Computed values

Crystal, Space group, System, Method, Remark, Result
Fe5Ir, C2/m, -, MACE-MPA-0 (machine-learned potential), -, volume 13 Å³ per atom
trigonal ordered Mg0.5Hg0.5S, "P3m1, No. 156", -, PET-MAD-S 1.6 (machine-learned potential), -, formation energy -0.9 eV per atom
orthorhombic LaCuAl2Ga, "Fmm2, No. 42", -, GGA-PBEsol, -, density of states within about 0.4 eV of the Fermi level 0.319 states/eV per atom; highest zone-centre vibration of the computed cell 322.6 cm⁻¹; energy of mixing from LaCuGa3 and LaCuAl3 in the I4mm structure -43.69 meV/atom
monoclinic ScPb, "P21/m, No. 11", -, BEEF-vdW, -, volume 26 Å³ per atom
tetragonal ordered Ba0.25Sr0.75ClI, "I4mm, No. 107", -, GGA-PBEsol, doubtful: the cell is unstable against strain in DFT, elastic constant C11 62.12 GPa; elastic constant C12 12.74 GPa; elastic constant C13 13.95 GPa; elastic constant C33 55.55 GPa; elastic constant C44 6.19 GPa
ZnFeSb, P4/nmm, on the lattice of CuFeSb, optB86b-vdW, -, density of states within about 0.2 eV of the Fermi level 0.919 states/eV per atom; spin polarisation near the Fermi level -53.60 %; largest spin moment on one atom 2.172 μB
orthorhombic Pb3CaTe4, "Cmmm, No. 65", -, r²SCAN, doubtful, electron effective mass 0.15 electron masses
Ba2Ag6AlGa3, P-6m2, -, PET-OMat-S (machine-learned potential), -, bulk modulus 52 GPa
monoclinic SrLi2SiSSe3, "Cm, No. 8", -, r²SCAN, -, density 3.612 g/cm³; mean distance to the nearest neighbour 2.403 Å; lattice constant a 8.017 Å; lattice constant b 9.642 Å; lattice constant c 6.157 Å; β of the conventional cell 129.7 °
Ba2InSn3, Cm, -, rev-vdW-DF2, -, density of states within about 0.2 eV of the Fermi level 0.538 states/eV per atom
orthorhombic Cd3Se2Te, "Pmm2, No. 25", fixed Hg3Se2Te cell, GW (G0W0 from PBEsol), -, calculated smallest direct gap 0.923 eV
tetragonal PbSn4SeTe4, "I4mm, No. 107", -, GGA-PBEsol, without LO-TO splitting, highest zone-center phonon 129 cm⁻¹